a-InGaO (In:Ga = 3:1), Ga atom (bonded to 4 O; 3.68 Å from the defect) at an O vacancy holding one H (charge -1; as H on metal; the missing O was bonded to 3 In and 1 Ga; nearest metals In at 2.1 Å, In at 2.2 Å, Ga at 2.5 Å, In at 2.7 Å and In at 3.6 Å) | r2SCAN (remark: such values missed their lab check; a learned potential made the glass; it may ionize in a larger cell; metals trap two of the electrons, and in HSE06 such forms are almost never as stable as charge +1) | ⁷¹Ga quadrupole coupling constant (C_Q): 17.5 MHz | η (EFG): 0.16
amorphous 3:2:1 indium-gallium-zinc oxide, Ga atom (bonded to 4 O; 3.72 Å from the defect) at interstitial H (charge +1; as a hydroxyl; nearest metals In at 2.3 Å, In at 2.5 Å, In at 2.6 Å, Zn at 2.7 Å and In at 2.8 Å) | HSE06 on r2SCAN geometries (remark: such values missed their lab check; a learned potential made the glass) | ⁷¹Ga quadrupole coupling constant (C_Q): 16.2 MHz